orthorhombic Ge1 Mo1 Nb2 Si1 (Pmc2_1, #26) / r2SCAN / average distance from Ge to its 9 nearest neighbors 2.645 Å
Sr2Ca6Si3Ge (Pm) / HSE06 / average distance from Ge to its 9 nearest neighbors 3.251 Å / average distance from Si to its 9 nearest neighbors 3.253 Å
orthorhombic ordered Hf2TiSi0.5Ge1.5 (Amm2, #38) / r2SCAN / average distance from Ge to its 9 nearest neighbors 2.735 Å
monoclinic ordered Y2GaSn0.5Ge1.5 (Cm, #8) / r2SCAN / average distance from Ge to its 9 nearest neighbors 2.948 Å / average distance from Sn to its 9 nearest neighbors 3.010 Å
orthorhombic ordered Sc4Sn1.5Ge0.5N (Amm2, #38) / r2SCAN / average distance from Ge to its 9 nearest neighbors 3.010 Å
Sc2Al3SiGe (Cm) / r2SCAN / average distance from Ge to its 9 nearest neighbors 2.727 Å / average distance from Si to its 9 nearest neighbors 2.707 Å